First-principles data

Crystal & Symmetry & Functional & Result \\
\hline
monoclinic Ba$_3$Se$_4$I$_2$ & C2/c & r2SCAN+rVV10 & nearest-neighbour Se–Se distance 2.39 Å; Ba–Se nearest-neighbor distance 3.23 Å; Ba–I nearest-neighbor distance 3.52 Å \\
tetragonal CuGaGeS$_4$ & I-4 & r²SCAN & Ge–S nearest-neighbor distance 2.24 Å; Ga–S nearest-neighbor distance 2.29 Å; Cu–S nearest-neighbor distance 2.30 Å \\
hexagonal Na$_3$Sr$_3$GaAs$_4$ & P6$_3$mc & r2SCAN+rVV10 & Ga–As nearest-neighbor distance 2.50 Å; Na–As nearest-neighbor distance 2.91 Å; Sr–As nearest-neighbor distance 3.19 Å \\
orthorhombic Th$_2$O(PO$_4$)$_2$ & Cmce & r²SCAN & P–O nearest-neighbor distance 1.52 Å; Th–O nearest-neighbor distance 2.14 Å \\
trigonal TlAlMo$_2$O$_8$ & P-3m1 & r²SCAN & Mo–O nearest-neighbor distance 1.72 Å; Al–O nearest-neighbor distance 1.89 Å; Tl–O nearest-neighbor distance 2.99 Å \\
monoclinic Ca$_2$CuF$_8$ & C2/m & r²SCAN & Cu–F nearest-neighbor distance 1.74 Å; Ca–F nearest-neighbor distance 2.23 Å \\
SrInF5 & C2/c & r²SCAN & In–F nearest-neighbor distance 2.03 Å; Sr–F nearest-neighbor distance 2.37 Å \\
hexagonal In$_3$Cr$_2$Cl$_9$ & P6$_3$/mmc & r2SCAN+U+rVV10 & Cr–Cl nearest-neighbor distance 2.29 Å; In–Cl nearest-neighbor distance 3.15 Å \\
fcc ScH$_2$ & - & r²SCAN & Sc–H nearest-neighbor distance 2.06 Å \\
hexagonal BaTaS$_3$ & P6$_3$/mmc & r²SCAN & Ta–S nearest-neighbor distance 2.48 Å; Ba–S nearest-neighbor distance 3.46 Å \\
MnFe4SiB2 & I4/mcm & r²SCAN & nearest-neighbour B–B distance 1.88 Å; Fe–B nearest-neighbor distance 2.15 Å; Mn–B nearest-neighbor distance 2.22 Å; Fe–Si nearest-neighbor distance 2.36 Å \\
tetragonal Y$_3$Ge$_6$N$_{11}$ & P4bm & r²SCAN & Ge–N nearest-neighbor distance 1.78 Å; Y–N nearest-neighbor distance 2.31 Å \\
beta-LaB$_5$O$_9$ & - & r²SCAN & B–O nearest-neighbor distance 1.36 Å; La–O nearest-neighbor distance 2.43 Å \\
monoclinic Lu$_2$Ge$_2$O$_7$ & C2/m & r²SCAN & Ge–O nearest-neighbor distance 1.74 Å; Lu–O nearest-neighbor distance 2.19 Å \\
CuIn2PSe2 & I-4m2 & r2SCAN+rVV10 & Cu–Se nearest-neighbor distance 2.42 Å; In–P nearest-neighbor distance 2.54 Å \\
monoclinic KTbGeS$_4$ & P2$_1$ & r2SCAN+rVV10 & Ge–S nearest-neighbor distance 2.18 Å; Tb–S nearest-neighbor distance 2.79 Å; K–S nearest-neighbor distance 3.16 Å \\
rhombohedral CoTiF$_6$ & R-3 & r2SCAN+U & Ti–F nearest-neighbor distance 1.88 Å; Co–F nearest-neighbor distance 2.03 Å \\
CuPt-ordered In$_{0.5}$Ga$_{0.5}$P & - & r²SCAN & Ga–P nearest-neighbor distance 2.35 Å; In–P nearest-neighbor distance 2.50 Å \\
monoclinic KTlO & C2/m & r²SCAN & Tl–O nearest-neighbor distance 2.34 Å; K–O nearest-neighbor distance 2.67 Å \\
monoclinic Ga$_2$Ge$_2$O$_7$ & C2/m & r²SCAN & Ge–O nearest-neighbor distance 1.70 Å; Ga–O nearest-neighbor distance 1.93 Å \\
hexagonal Ca$_{10}$V$_6$O$_{25}$ & P-6 & r²SCAN & V–O nearest-neighbor distance 1.69 Å; Ca–O nearest-neighbor distance 2.20 Å \\
hexagonal Sm$_3$MnGaS$_7$ & P6$_3$ & r²SCAN & Ga–S nearest-neighbor distance 2.24 Å; Mn–S nearest-neighbor distance 2.52 Å; Sm–S nearest-neighbor distance 2.81 Å \\
Ge2TeSe & R-3m & r²SCAN & Ge–Se nearest-neighbor distance 2.84 Å; Ge–Te nearest-neighbor distance 2.96 Å \\
spinel ZnCr$_2$Se$_4$ & - & r²SCAN & Zn–Se nearest-neighbor distance 2.45 Å; Cr–Se nearest-neighbor distance 2.54 Å \\